Calculated properties

In2Cu2NiAgZr2 (P-4m2)
functional: DFT (PBEsol)
enthalpy of formation: -0.30 eV atom⁻¹

Mo3Ru4Co (Cmm2)
functional: vdW-DF
enthalpy of formation: 0.09 eV atom⁻¹

Ni5Fe3 (R-3m)
functional: mBEEF
remark: doubtful: it includes the strain energy of another functional's geometry
enthalpy of formation: -0.03 eV atom⁻¹

Zr2HfCu2S8 (C2/m)
functional: PET-OMat-S (machine-learned potential)
enthalpy of formation: -1.05 eV atom⁻¹

RhLiCs2F6 (Fm-3m)
functional: PET-MAD-S 1.6 (machine-learned potential)
enthalpy of formation: -2.64 eV atom⁻¹

Cd2ZrSb (I-4m2)
functional: RPA@r2SCAN
remark: doubtful: it includes the strain energy of another functional's geometry
enthalpy of formation: -0.24 eV atom⁻¹

BiTeF (P63mc)
functional: HSE06+D3(BJ)
enthalpy of formation: -1.12 eV atom⁻¹

Mn3Se4 (Fd-3m)
functional: PET-OMat-S (machine-learned potential)
enthalpy of formation: -0.44 eV atom⁻¹